Simulation summary

[DFT-r2SCAN] (11-20)-oriented AsPtSr surface (space group P63/mmc, no. 194), thickness t = 4.3 Å (remark: doubtful: it includes the strain energy of another functional's geometry): specific surface energy = 0.83 J/m^2
[DFT (LDA)] ordered W0.5Mo0.5SeTe (space group Cm, no. 8), ultrathin sheet, 1 monolayer (remark: doubtful: it includes the strain energy of another functional's geometry): enthalpy of formation = -0.37 eV per atom
[DFT-PBEsol] NiCu5, (010) film, about 11 Å thick: density of states within about 0.2 eV of the Fermi energy = 0.410 states/eV per atom
[DFT-PBE] CaH4Mg (space group P21/m, no. 11), neutral V_Ca, 24-site supercell: average outward breathing displacement of the defect's nearest neighbours = 0.494 Å, greatest distance moved by any host atom = 1.955 Å